Computed values

r2SCAN+rVV10 run on K3Tm2YSe6 (space group C2/m, no. 12) finished: effective mass of holes in the a direction = 0.50 m_e, mh* along b = 0.50 m_e, hole effective mass mh* normal to the (001) plane = 3.1 m_e
r2SCAN+U run on NiMnSc2O6 (space group P2_1/c, no. 14) finished: valence-band hole effective mass at an angle of 2° to a = 1.3 m_e, mh* along b = 1.6 m_e, hole effective mass at 2° from the c* axis = 41 m_e
r2SCAN+rVV10 run on C14H14S2 (space group P2_1, no. 4) finished: mh* along b = 33 m_e, hole effective mass at 15 degrees from the direction perpendicular to the bc plane = 37 m_e
r2SCAN+rVV10 run on Y2In3NpTe6 (space group C2/m, no. 12) finished: hole effective mass at 5° from the c* axis = 0.17 m_e, mh* along b = 0.26 m_e, valence-band hole effective mass at an angle of 5° to a = 0.30 m_e
r2SCAN+rVV10 run on SBr4 (space group Ama2, no. 40) finished: effective mass of holes in the a direction = 0.63 m_e, hole mass parallel to the c-axis = 3.0 m_e, mh* along b = 24 m_e
r²SCAN run on Mg7(HAsO4)4(AsO4)2 (space group P-1, no. 2) finished: hole effective mass along a direction 21° from [101] = 2.2 m_e, hole effective mass along [10−1] = 4.6 m_e
r2SCAN+rVV10 run on Rb5AgAs2 (space group P6_3/mmc, no. 194) finished: hole eff. mass (ab plane) = 2.1 m_e, hole mass parallel to the c-axis = 2.4 m_e
r2SCAN+rVV10 run on AgCd2AlSe4 (space group I-42m, no. 121) finished: hole eff. mass (ab plane) = 1.4 m_e, hole mass parallel to the c-axis = 1.2 m_e
r²SCAN run on Na3Li5Cl8 (space group R-3m) finished: hole eff. mass (ab plane) = 2.4 m_e, hole mass parallel to the c-axis = 2.8 m_e
r2SCAN+rVV10 run on Ba2Zn2Sb2O (space group P63/mmc) finished: hole eff. mass (ab plane) = 0.25 m_e, hole mass parallel to the c-axis = 0.87 m_e
r2SCAN+rVV10 run on C7H5BrClNO2 (space group P1) finished: valence-band hole effective mass at an angle of 2° to a = 21 m_e
r2SCAN+rVV10 run on matlockite-type BiOI finished: hole eff. mass (ab plane) = 0.51 m_e, hole mass parallel to the c-axis = 8.5 m_e